First-principles data

bare RuAl(110), surface Ru atom (bonded to 6 Al and 4 Ru, and to N of the adsorbate; 0.2 Å above the adsorbate-free surface's top heavy atom) beside intact adsorbed tBuNH2, coverage 1.00 per nm²; RPBE ΔSCF on r2SCAN+rVV10 geometries (remark: its lab check passed, but had no case like this); core-level Ru 3d5/2 binding-energy shift (relative to the substrate's own line): 0.17 eV